GGA-PBE predicts that orthorhombic CaCuOSe in Cmcm (lattice fixed to that of CaCuOS) has a mean distance to the nearest neighbour of 2.194 Å and a mean distance from the Se site to its 2 nearest neighbours of 2.291 Å. PET-OMAD-S (machine-learned potential) gives tetragonal In₆Sb₅Bi in P-4m2 a formation energy of -0.1 eV/atom.